Calculated properties

A (110) slab of orthorhombic SrScAgSSe₂ [#63] (7.7 Å thick) was studied in r2SCAN meta-GGA, where its electron affinity (EA) equals 3.1 eV.

Within DFT-LDA, a (100) slab of tetragonal SrAl₂Te₄ [#97] (16.4 Å thick) is found to have an electron affinity (EA) of 4.1 eV.

Within HSE06 hybrid DFT, the (001) surface of AlP [P42/mnm] (11.7 Å film) is found to have an electron affinity (EA) of 3.5 eV.

Within rev-vdW-DF2, a sheet of Ti2Sn3S4Se6 [Cm] (1 layer) (remark: doubtful) is found to have an electron affinity (EA) of 5.6 eV.

Within r2SCAN meta-GGA, the (010) surface of Tl5Cl3Br2 [C2/m] (4.4 Å film) is found to have an electron affinity (EA) of 1.8 eV.

Within DFT (PBEsol), a sheet of SbSeO [C2] (3 layers) is found to have an electron affinity (EA) of 3.7 eV.

A (010) slab of orthorhombic ordered InP₀.₅As₀.₅ [#31] (17.0 Å thick) was studied in HSE06 hybrid DFT, where its electron affinity (EA) equals 4.0 eV.

Within HLE16, the (001) surface of SnZnO2 [P-1] (22.2 Å film) is found to have an electron affinity (EA) of 4.0 eV.